Q: What does HSE06 ΔSCF on r²SCAN geometries give for an O atom (neighbours In at 2.03 Å (which has 5 O), In at 2.07 Å (5 O), In at 2.10 Å (6 O); 2.58 Å from the defect) at an O vacancy holding one H (charge +1; as H on metal; the missing O was bonded to 1 In and 3 Zn; nearest metals Zn at 1.9 Å, Zn at 2.3 Å, In at 2.6 Å, Zn at 2.9 Å and Ga at 3.2 Å) in amorphous InGaZnO4 generated with a cooling rate of 270 K/ps (remark: not checked against measurements; a learned potential made the glass; includes a lasting rearrangement of the glass; without the cell's charged background, about 0.2 eV higher per unit of positive charge)?
A: The O 1s BE shift vs. mean O BE of the defect-free film is -0.68 eV.

Task: estimate the HSE06 ΔSCF on r²SCAN geometries result for an O atom (neighbours Ga at 1.85 Å (which has 4 O), Ga at 1.86 Å (4 O), In at 2.16 Å (5 O)) in amorphous In-Ga mixed oxide with a molar In-to-Ga ratio of 1:5 (defect-free, quenched sample 2) (remark: not checked against measurements; a learned potential made the glass).
Answer: O 1s BE shift vs. mean O BE of the defect-free film 0.07 eV

Q: What does PBEsol ΔSCF on r²SCAN geometries give for the C_O–C_Al pair in alpha-Al2O3 (charge -1, atom: O with 1 C at 1.46 Å and 3 Al at 1.98 to 2.09 Å, 1.5 Å from the defect) (remark: such values missed their lab check)?
A: The EB(O 1s) − EB(O 1s, perfect crystal) is 0.75 eV.

Q: What does HSE06 ΔSCF on r²SCAN+rVV10 geometries give for an O atom (bonded to Ru, and to Hf of the surface; one of 2 alike) of intact adsorbed RuO4 on hydroxylated monoclinic HfO2(-111) surface (2.3 terminal OH/nm², 2.3 bridging OH/nm²) (coverage 0.76 per nm²) (remark: not checked against measurements; less sure, as electrons probably drifted into a level that the hole pulls down)?
A: The O 1s BE shift (reference: O attached to Ru in RuO4 vapor) is -3.63 eV.